Simulation summary

Calculations on B2Al4P5As (P3m1, trigonal) with HSE06 yield a cell length a of 3.669 angstrom, a c of 18.41 angstrom, a ρ_calc of 2.780 g/cm³, an average nearest-neighbor distance ⟨dNN⟩ of 2.196 angstrom, a distance from phosphorus to the closest atom in its first coordination shell of 1.971 angstrom and a d_max from P to its first coordination shell of 2.372 angstrom. With r²SCAN, we obtain for BaSr2In3Sn3H3 (R3, rhombohedral) a cell length a of 8.144 angstrom, a c of 15.99 angstrom, a ρ_calc of 5.510 g/cm³ and an average nearest-neighbor distance ⟨dNN⟩ of 2.353 angstrom. With r²SCAN, we obtain for BeCd2Te3 (P3m1, trigonal) a cell length a of 4.413 angstrom, a c of 22.02 angstrom, a ρ_calc of 5.516 g/cm³ and an average nearest-neighbor distance ⟨dNN⟩ of 2.644 angstrom. Calculations on AuAlS2 (R-3m, rhombohedral) (-1% (0001) biaxial strain) with r²SCAN yield a cell length a of 3.501 angstrom, a c of 21.47 angstrom, a ρ_calc of 6.294 g/cm³, an average nearest-neighbor distance ⟨dNN⟩ of 2.323 angstrom, a distance from aluminum to the closest atom in its first coordination shell of 2.392 angstrom and a d_max from Al to its first coordination shell of 2.392 angstrom. With r²SCAN, we obtain for MgAlB4 (Immm, orthorhombic) a cell length a of 3.041 angstrom, a cell parameter along the b axis of 5.251 angstrom, a c of 6.670 angstrom, a ρ_calc of 2.948 g/cm³ and an average nearest-neighbor distance ⟨dNN⟩ of 1.971 angstrom. With r²SCAN, we obtain for CsK2TlCl4 (P2/m, monoclinic) a cell length a of 7.924 angstrom, a cell parameter along the b axis of 4.573 angstrom, a c of 8.047 angstrom, a ρ_calc of 3.358 g/cm³, an average nearest-neighbor distance ⟨dNN⟩ of 3.188 angstrom and a lattice parameter β (conventional cell) of 109.1 degrees. Calculations on AlN (F-43m) with r²SCAN yield a cell length a of 4.370 angstrom, a ρ_calc of 3.262 g/cm³, an average nearest-neighbor distance ⟨dNN⟩ of 1.892 angstrom and an avg. distance from Al to its 4 NNs of 1.892 angstrom. When AlN (F-43m) is measured, a = 4.38 Å (zincblende, 298 K). When AlN (P63mc) is measured, the density is 3.28 g/cm³ (substrate ceramic). Calculations on Sn2Ge2SSe3 (Pm, monoclinic) (+2% (001) biaxial strain) with r2SCAN+rVV10 yield a cell length a of 4.628 angstrom, a cell parameter along the b axis of 3.995 angstrom, a c of 11.03 angstrom, a ρ_calc of 5.305 g/cm³, an average nearest-neighbor distance ⟨dNN⟩ of 2.607 angstrom and a distance from tin to the closest atom in its first coordination shell of 2.619 angstrom. With r²SCAN, we obtain for Mg2Cd4S3Se3 (P3m1) a cell length a of 4.208 angstrom, a c of 20.51 angstrom, a ρ_calc of 4.390 g/cm³, an average nearest-neighbor distance ⟨dNN⟩ of 2.544 angstrom, a distance from sulfur to the closest atom in its first coordination shell of 2.453 angstrom and a d_max from S to its first coordination shell of 2.560 angstrom. With r²SCAN, we obtain for Zn4Si3GeN8 (P1) (at 1.5 GPa) a cell length a of 5.050 angstrom, a cell parameter along the b axis of 5.273 angstrom, a c of 6.282 angstrom, a ρ_calc of 5.265 g/cm³, an average nearest-neighbor distance ⟨dNN⟩ of 1.817 angstrom and a distance from silicon to the closest atom in its first coordination shell of 1.735 angstrom. Calculations on Mg2Sc2MoWO8 (C2/m) with HSE06 (remark: not the ground state) yield a cell length a of 10.59 angstrom, a cell parameter along the b axis of 6.313 angstrom, a c of 5.842 angstrom, a ρ_calc of 5.556 g/cm³, an average nearest-neighbor distance ⟨dNN⟩ of 2.013 angstrom and a lattice parameter β (conventional cell) of 123.2 degrees. Calculations on VWRhPt (Pmmm) with PBEsol yield a cell length a of 3.775 angstrom, a cell parameter along the b axis of 3.831 angstrom, a c of 3.897 angstrom, a ρ_calc of 15.70 g/cm³ and an average nearest-neighbor distance ⟨dNN⟩ of 2.689 angstrom.